Computed values

Compound	Symmetry	Case	Functional	Remark	Result
BN	F-43m	C on N's site next to S on N's site, charge +1, spin 1/2, about Cs symmetry, nucleus: C with 4 B at 1.57 to 1.70 Å, part of the defect and with the most spin	hybrid DFT (HSE06)	-	isotropic ¹³C hyperfine coupling constant 17.3 MHz; ¹³C anisotropic hyperfine parameter b (A∥ = a + 2b) 42.4 MHz; atomic spin population (Voronoi partitioning) 0.359 electrons; spin-up minus spin-down s occupation in the atom's PAW sphere 0.010 electrons; atomic p spin population ρp (PAW sphere) 0.235 electrons
α-cristobalite SiO2(101) with 4.9 single silanols per nm²	-	band of the rock of CH3 bonded to Si (the highest in wavenumber of 3 such; 3 modes per cell) at the reacting site before the step O-SiMe3* + BCl3 → O-BCl2* + SiMe3Cl (earlier: SiMe3(NMe2) binds at O-H and loses NMe2 as HNMe2), 1.6 nm² cell	rev-vdW-DF2	such values missed their lab check in r2SCAN+rVV10	harmonic vibrational frequency (intensity-weighted average) 839 cm-1